* TiTaO4 [P-421m, #113], -0.75% biaxial strain in the (001) plane: DFT-LDA calculated Eg 0.00 eV